First-principles data

According to HSE, cubic Laves phase GdNi<sub>2</sub> has a mean density of states in a window of roughly ±0.4 eV centred on E<sub>F</sub> of 0.440 states/eV per atom, a near-E<sub>F</sub> spin polarization of 47.21 % and a largest on-site spin moment of 7.437 Bohr magnetons.

At the r2SCAN+D3(BJ)+SOC level, φ-AgIn<sub>2</sub> in I4/mcm shows a mean density of states in a window of roughly ±0.4 eV centred on E<sub>F</sub> of 0.356 states/eV per atom.

According to MS0, NaRuBi<sub>2</sub>O<sub>6</sub> (sodium ruthenium bismuth oxide) in R3 has a mean density of states in a window of roughly ±0.4 eV centred on E<sub>F</sub> of 0.466 states/eV per atom.

At the LDA (VWN) level, Ta substituting for Ti in ScTiSi in P4/nmm (1 in 8) shows a mean density of states in a window of roughly ±0.4 eV centred on E<sub>F</sub> of 0.910 states/eV per atom.

According to MGGAC, a neutral interstitial H atom (H<sub>i</sub>) in Pd<sub>4</sub>Au<sub>2</sub>Ag intermetallic in P1 (28 atoms per supercell) has a mean density of states in a window of roughly ±0.4 eV centred on E<sub>F</sub> of 0.801 states/eV per atom.

According to HSE12, O substituting for N (site 3 of 6) in In2Al2N3Sb in Pm (1 in 12) has a mean density of states in a window of roughly ±0.4 eV centred on E<sub>F</sub> of 0.082 states/eV per atom.

According to GGA-PBEsol, Co at the Ni position (Co<sub>Ni</sub>) in MoNiAl<sub>10</sub> intermetallic in R-3 (1/4 substitution) has a mean density of states in a window of roughly ±0.4 eV centred on E<sub>F</sub> of 0.495 states/eV per atom.

At the HSE12s level, W substituting for Hf in HfTa5C6 in P-3m1 (1 in 4) shows a mean density of states in a window of roughly ±0.4 eV centred on E<sub>F</sub> of 0.245 states/eV per atom.

At the HSE level, Cu substituting for Ni (3-fold site) in Ti4NbNi3Ge4 in Pm (1 in 6) shows a mean density of states in a window of roughly ±0.4 eV centred on E<sub>F</sub> of 0.453 states/eV per atom.

According to GFN1-xTB (tight binding), SnSi3C2Ge2 in Fmm2 (remark: doubtful: it relaxed to a cell whose proportions differ from the given one's by over 8%) has a mean density of states in a window of roughly ±0.4 eV centred on E<sub>F</sub> of 0.164 states/eV per atom.

At the HSE level, the neutral Rh vacancy (V<sub>Rh</sub>) in MgRh<sub>2</sub>Pt intermetallic in P4/mmm (32 atoms per supercell) shows a mean density of states in a window of roughly ±0.4 eV centred on E<sub>F</sub> of 0.524 states/eV per atom.

At the r²SCAN level, Mg<sub>3</sub>HfZr<sub>2</sub>Ni<sub>3</sub> intermetallic in Amm2 shows a mean density of states in a window of roughly ±0.4 eV centred on E<sub>F</sub> of 0.794 states/eV per atom and a mixing energy relative to MgZrNi and MgHfNi in the P-62m structure of 0.075 meV atom⁻¹.

At the EV93 level, Ta2W3S10 in P1 shows a mean density of states in a window of roughly ±0.4 eV centred on E<sub>F</sub> of 0.315 states/eV per atom.

At the GGA-PBEsol level, neutral Ga on the Cr site (Ga<sub>Cr</sub>) in Cr<sub>4</sub>NiGaS<sub>8</sub> (chromium nickel gallium sulfide) in I-4m2 (28 atoms per supercell) shows a mean density of states in a window of roughly ±0.4 eV centred on E<sub>F</sub> of 0.410 states/eV per atom, a near-E<sub>F</sub> spin polarization of 35.66 %, a total magnetic moment per cell of 18 Bohr magnetons and a largest on-site spin moment of 2.617 Bohr magnetons.

At the r2SCAN+SOC level, Si at the Rh position (Si<sub>Rh</sub>) in CsCl-type InRh in Pm-3m (1/16 substitution) shows a mean density of states in a window of roughly ±0.4 eV centred on E<sub>F</sub> of 0.458 states/eV per atom.

According to r²SCAN, a neutral La interstitial (La<sub>i</sub>) in LaTa<sub>4</sub>O<sub>12</sub> (lanthanum tantalum oxide) in Im-3m (34 atoms per supercell) has a mean density of states in a window of roughly ±0.4 eV centred on E<sub>F</sub> of 0.136 states/eV per atom.